detachment of the CCHCHCHCHCH ring from Mo(cyclo[CCHCHCHCHCH])(CO)3* on Mo(110), with the ring and Mo(CO)3 both remaining adsorbed was studied in harmonic transition-state theory on optB88-vdW//rev-vdW-DF2 (remark: the same calculation in rev-vdW-DF2 missed its lab check on barriers; an adsorbate's ring lies on the surface, and has nearly left its metal), where its log10 of the forward rate constant in s⁻¹ (200 °C) equals 6.9, its log10 of the forward rate constant in s⁻¹ (300 °C) equals 7.8 and its log10 of the forward rate constant in s⁻¹ (400 °C) equals 8.4.

the dissociation of adsorbed SiCl2I to adsorbed SiCl2 and I on Sc/Si-terminated ScSi(010) (unit cell with c < a < b) was studied in harmonic transition-state theory on optB88-vdW//rev-vdW-DF2 (remark: the same calculation in rev-vdW-DF2 missed its lab check on barriers; further bonds break past the saddle), where its log10 of the forward rate constant in s⁻¹ (200 °C) equals 11.6, its log10 of the forward rate constant in s⁻¹ (300 °C) equals 11.7, its log10 of the forward rate constant in s⁻¹ (400 °C) equals 11.8 and its log10 of the backward rate constant in s⁻¹ (300 °C, per site at unit coverages) equals 0.7.